Q: What does r2SCAN+rVV10 give for cubic BaZrO₃(100) with a cubic Co₂MnGa(100) overlayer (remark: this method failed a lab check: work of separation)?
A: The work of separation is 3.01 J/m².

Task: estimate the r2SCAN+rVV10 result for Ga(010) on top of W₂B(101).
Answer: work of separation 3.61 J/m², work of adhesion (at most twice the metal's surface energy) 2.64 J/m², contact angle 0 degrees and spacing 1.38 Å

Task: estimate the r2SCAN with HSE06 band edges result for LaPd5 on GaN(10-10) (remark: this method failed its lab check).
Answer: electron barrier 1.31 eV and hole barrier 1.85 eV

Q: What does HSE06 + SOC give for InAlP (In fraction 0.625)/InP, strained to InP (001)?
A: The electron barrier from the first layer into the second is -0.499 eV, the hole barrier from the first layer into the second is -0.054 eV, the computed first layer's gap is 1.937 eV and the computed second layer's gap is 1.384 eV.

Q: What does r2SCAN+rVV10 give for cubic AlSb(100) covered by cubic ZnTe(100), coincidence cell 2?
A: The valence offset (film less substrate) is 0.04 eV.

Q: What does r2SCAN+rVV10 give for Im-3m Mo(110) on Cmcm Fe3Al2Si4(001)?
A: The work of separation is 4.52 J/m², the shortest distance across is 2.40 Å and the contact potential is 0.18 eV.

Task: estimate the HSE06 + SOC result for InP/CdMgSe (Cd fraction 0.125), strained to InP (110) (remark: this method failed a lab check: barrier for electrons).
Answer: electron barrier from the first layer into the second 0.605 eV

Task: estimate the DFT (r2SCAN) result for CuAl on GaN(0001).
Answer: interface energy -0.51 J/m²

Q: What does r2SCAN+rVV10 give for Pm-3m LaB6(111) on P-4m2 AlInAs2(100) [zincblende (110)]?
A: The shortest distance across is 2.11 Å and the interface dipole is -0.87 eV.

Q: What does r2SCAN+rVV10 give for Fm-3m ZrC(100) on P63/m Nb3Se4(10-10)?
A: The work of separation is 1.77 J/m², the shortest distance across is 2.10 Å and the contact potential is 0.53 eV.

Task: estimate the r2SCAN+rVV10 with HSE06 band edges result for the 2D heterostructure HfS₂/WTeS.
Answer: electron barrier from the lower sheet into the upper -0.471 eV

Task: estimate the r2SCAN+rVV10 result for P63/mmc Mg(0001) on I-42d CdSiAs2(110) (remark: this method failed a lab check: work of separation).
Answer: work of separation 1.04 J/m²